formula & space group & theory & result \\
\hline
Au2ScRuO6 & Pc & DFT-r2SCAN & density 8.02 g/cc; energy relative to the most stable decomposition products 37 meV/atom; atomization energy per atom 4.78 eV per atom; density of states at the Fermi level 0.12 per eV per atom \\
Sr$_{2}$RuO$_{5}$ & Cmce & DFT-r2SCAN & density 5.62 g/cc; energy relative to the most stable decomposition products 1 meV/atom; atomization energy per atom 5.19 eV per atom; density of states at the Fermi level 0.10 per eV per atom \\
Fe$_{2}$GaGe & I4/mmm & DFT-r2SCAN & density 8.08 g/cc; energy relative to the most stable decomposition products 229 meV/atom; atomization energy per atom 3.88 eV per atom; density of states at the Fermi level 0.59 per eV per atom \\
La2ZnNiS5 & Pbcm & r2SCAN+rVV10 & density 4.79 g/cc; energy relative to the most stable decomposition products 76 meV/atom; atomization energy per atom 5.04 eV per atom \\